Computed values

At the r2SCAN+D3(BJ) level, S₂Se₂WZr (No. 156) (constrained to the WVS₂Se₂ lattice) shows an average nearest-neighbor distance of 2.485 Å and a mean Zr-site bond distance (CN = 6) of 2.549 Å. At the r2SCAN meta-GGA level, CoLaP (No. 109) ((001) plane strained biaxially by +1.6%, remaining dimensions unchanged) shows an average nearest-neighbor distance of 2.534 Å, a shortest Co–neighbor distance in the first coordination shell of 2.309 Å and a distance from cobalt to the furthest atom in its first coordination sphere of 2.339 Å. According to r2SCAN meta-GGA, Fr2RhF5 (P4/mmm) (-3% biaxial strain in the (001) plane, other dimensions held) has an average nearest-neighbor distance of 2.264 Å, a shortest Rh–neighbor distance in the first coordination shell of 1.976 Å and a distance from rhodium to the furthest atom in its first coordination sphere of 2.031 Å. According to GGA-PBEsol, AgGaMn (No. 194) (constrained to the MnCuGa lattice) has an average nearest-neighbor distance of 2.448 Å and a mean Ag-site bond distance (CN = 11) of 2.593 Å. At the r2SCAN meta-GGA level, Sn5Pb3Si2 (Cm) (on the lattice of Sn5Ge3Si2) shows an average nearest-neighbor distance of 2.580 Å and a mean Pb-site bond distance (CN = 4) of 2.726 Å. According to r2SCAN meta-GGA, Ba2MgSe2I2 (I4/mmm) (on the lattice of Ba2MgS2I2) has an average nearest-neighbor distance of 2.942 Å and a mean Se-site bond distance (CN = 2) of 2.506 Å. At the r2SCAN meta-GGA level, Ti2HfSn (Cmcm) (on the lattice of Ti2TaSn) shows an average nearest-neighbor distance of 2.777 Å and a mean Hf-site bond distance (CN = 14) of 3.051 Å. According to r2SCAN meta-GGA, AlBGa₂P₄ (No. 38) ([010] axis strained by -4.5%, remaining dimensions unchanged) has an average nearest-neighbor distance of 2.145 Å, a shortest Ga–neighbor distance in the first coordination shell of 2.245 Å and a distance from gallium to the furthest atom in its first coordination sphere of 2.346 Å. According to r2SCAN meta-GGA, ordered Ga₀.₅Al₀.₅N (No. 129) (+1.5% [110]/[001] shear strain) has an average nearest-neighbor distance of 2.025 Å, a shortest Al–neighbor distance in the first coordination shell of 1.994 Å and a distance from aluminum to the furthest atom in its first coordination sphere of 2.067 Å. At the HSE06 hybrid DFT level, orthorhombic LaGaO3 (Pnma) (+1.5% shear strain between [001] and [010]) shows an average nearest-neighbor distance of 2.063 Å, a shortest Ga–neighbor distance in the first coordination shell of 1.975 Å and a distance from gallium to the furthest atom in its first coordination sphere of 1.993 Å. According to r2SCAN meta-GGA, AlFe₂Zr₂ (No. 71) ([100] axis strained by +3%, remaining dimensions unchanged) has an average nearest-neighbor distance of 2.431 Å, a shortest Al–neighbor distance in the first coordination shell of 2.597 Å and a distance from aluminum to the furthest atom in its first coordination sphere of 2.597 Å. At the r2SCAN meta-GGA level, MgYScPt2 (I-4m2) (+1.5% biaxial strain in the (001) plane, other dimensions held) shows an average nearest-neighbor distance of 2.798 Å, a shortest Y–neighbor distance in the first coordination shell of 3.247 Å and a distance from yttrium to the furthest atom in its first coordination sphere of 3.247 Å. According to r2SCAN meta-GGA, AgPd₆Pt (No. 225) (constrained to the PtPd₆Cu lattice) has an average nearest-neighbor distance of 2.742 Å and a mean Ag-site bond distance (CN = 12) of 2.742 Å. According to GGA-PBEsol, LuNbSi (No. 129) (constrained to the YNbSi lattice) has an average nearest-neighbor distance of 2.800 Å and a mean Lu-site bond distance (CN = 13) of 3.281 Å. At the r2SCAN meta-GGA level, LaNiGe (P4/nmm) (on the lattice of LaRuGe) shows an average nearest-neighbor distance of 2.666 Å and a mean Ni-site bond distance (CN = 4) of 2.498 Å. According to r2SCAN+rVV10, In₄S₇Sn (No. 164) (constrained to the SnIn₄Se₇ lattice) has an average nearest-neighbor distance of 2.671 Å and a mean radius of the first coordination shell around the sulfur site of 2.761 Å. At the r2SCAN meta-GGA level, CrB-type tungsten monoboride ([001] axis strained by +1%, remaining dimensions unchanged) shows an average nearest-neighbor distance of 2.104 Å, a shortest W–neighbor distance in the first coordination shell of 2.331 Å and a distance from tungsten to the furthest atom in its first coordination sphere of 2.487 Å. At the r2SCAN meta-GGA level, S₂Se₂SiSn (No. 5) (constrained to the GeSiS₂Se₂ lattice) shows an average nearest-neighbor distance of 2.218 Å and a mean Sn-site bond distance (CN = 4) of 2.475 Å. At the r2SCAN meta-GGA level, BiGa₃P₂ (No. 156) (constrained to the Ga₃P₂Sb lattice) shows an average nearest-neighbor distance of 2.389 Å and a mean Bi-site bond distance (CN = 4) of 2.610 Å. At the r2SCAN meta-GGA level, As₂Si₂TaTi (No. 99) (constrained to the TaVSi₂As₂ lattice) shows an average nearest-neighbor distance of 2.565 Å and a mean Ti-site bond distance (CN = 9) of 2.616 Å. According to r2SCAN meta-GGA, HfNSc₂ (No. 71) ((001) plane strained biaxially by +2.4%, remaining dimensions unchanged) has an average nearest-neighbor distance of 2.253 Å, a shortest N–neighbor distance in the first coordination shell of 2.242 Å and a distance from nitrogen to the furthest atom in its first coordination sphere of 2.264 Å. According to r2SCAN+rVV10, mercuric cyanamide (HgCN₂) (No. 14) ((010) plane strained biaxially by +3%, remaining dimensions unchanged) has an average nearest-neighbor distance of 1.434 Å, a shortest C–neighbor distance in the first coordination shell of 1.185 Å and a distance from carbon to the furthest atom in its first coordination sphere of 1.288 Å. According to r2SCAN meta-GGA, In₄SrY (No. 119) has an average nearest-neighbor distance of 2.977 Å, a lattice parameter a of 4.589 Å, a c-axis lattice parameter of 16.86 Å and a mean In-site bond distance (CN = 3) of 2.732 Å. At the HSE06 hybrid DFT level, Ba₂CaO₈V₂ (No. 166) (constrained to the Ba₂SrV₂O₈ lattice) shows an average nearest-neighbor distance of 1.884 Å and a mean Ca-site bond distance (CN = 6) of 2.595 Å. According to GGA-PBEsol, Ir2PdGa (P4/mmm) (on the lattice of Ir2NiGa) has an average nearest-neighbor distance of 2.561 Å and a mean Pd-site bond distance (CN = 8) of 2.561 Å. According to rVV10, As₄Se₅ (No. 11) (constrained to the As₄S₅ lattice) has an average nearest-neighbor distance of 2.450 Å and a mean Se-site bond distance (CN = 2) of 2.458 Å. At the r2SCAN meta-GGA level, Al₂AsB₂N₂Sb (No. 8) (constrained to the Ga₂B₂N₂SbAs lattice) shows an average nearest-neighbor distance of 1.839 Å and a mean Al-site bond distance (CN = 3) of 1.999 Å. At the r2SCAN meta-GGA level, orthorhombic ruthenium diboride (+1.5% [001]/[100] shear strain) shows an average nearest-neighbor distance of 1.931 Å, a shortest B–neighbor distance in the first coordination shell of 1.819 Å and a distance from boron to the furthest atom in its first coordination sphere of 1.889 Å. According to GGA-PBEsol, Be₂LiNaSb₂ (No. 164) ([112̄0] axis strained by +3.6%, remaining dimensions unchanged) has an average nearest-neighbor distance of 2.633 Å, a shortest Be–neighbor distance in the first coordination shell of 2.483 Å and a distance from beryllium to the furthest atom in its first coordination sphere of 2.776 Å. At the r2SCAN meta-GGA level, gallium sesquiselenide (Ga₂Se₃) (No. 9) (constrained to the Ga₂S₃ lattice) (remark: doubtful: two programs disagree under PBEsol) shows an average nearest-neighbor distance of 2.335 Å. According to r2SCAN meta-GGA, In₂STe₂ (No. 9) has an average nearest-neighbor distance of 2.583 Å, a lattice parameter a of 12.87 Å, a cell length b of 7.425 Å, a c-axis lattice parameter of 8.425 Å, a β angle of the conventional unit cell of 121.2 deg and a mean nearest-neighbour (NN) separation for indium of 2.420 Å. According to r2SCAN meta-GGA, Au₃KNa₂PSb (No. 160) ((0001) plane strained biaxially by +1.6%, remaining dimensions unchanged) has an average nearest-neighbor distance of 2.762 Å, a shortest Sb–neighbor distance in the first coordination shell of 2.710 Å and a distance from antimony to the furthest atom in its first coordination sphere of 2.710 Å.